Calculated properties

Calculations on ZnAlReO3N (space group P-4m2) with r2SCAN yield a bulk modulus of 228 GPa.
With r2SCAN, we obtain for LiSiB (space group F-43m) a bulk modulus of 121 GPa.
Calculations on Ti3Fe9Al4 (space group P4/mmm) with r2SCAN yield a bulk modulus of 120 GPa.
Calculations on Hf2Te (space group P4/nmm) with r2SCAN yield a bulk modulus of 40 GPa.